First-principles data

## free sheet of graphene, one impact of a neutral 35 eV Ar atom, incident along the normal, on a line that passes 1.10 Å from C at the top and 1.11 Å from C at the top, slab at 0 K
r2SCAN molecular dynamics results
remark: not checked against measurements; one trajectory, not a mean
number of the slab's bonds left broken: 0.00

## AlN(101̄0) passivated with one NH₂ group on every outermost Al and one H atom on every outermost N, band of the scissor of NH2 bonded to Al (4 modes per cell) at the reacting site before the step N-H* + Hf(NMe2)4 → N-Hf(NMe2)3* + HNMe2, cell covering 0.9 square nanometres
rev-vdW-DF2 results
remark: not checked against measurements
infrared intensity (per cell, field normal to the surface): 63 km/mol

## amorphous oxide with a metal composition of In:Ga:Zn = 3:1:1, O atom (bonded to 4 In; 2.86 Å from the defect) at an O vacancy holding one H (charge +1; as H on metal; the missing O was bonded to 3 In and 1 Ga; nearest metals Ga at 1.7 Å, In at 2.3 Å, In at 2.6 Å, In at 2.7 Å and In at 3.3 Å)
DFT (r2SCAN) results
remark: such values missed their lab check; a learned potential made the glass
quadrupole coupling C_Q of ¹⁷O: 1.85 MHz
field-gradient asymmetry η: 0.76

## Si–C scission (cluster: SiF₃-CH₃, model for: low-k OSG, etchant: aq. OH⁻), explicit solvation by 3 further H2O, 1 mol dm⁻³ etchant, by an associative mechanism
LC-ωPBE-D3(BJ)/SMD//B3LYP-D4 results
remark: this method missed its lab check; the change with temperature is unreliable
log10 of the Eyring rate per bond in s⁻¹ (80 °C, 1 mol/L of etchant): -7.8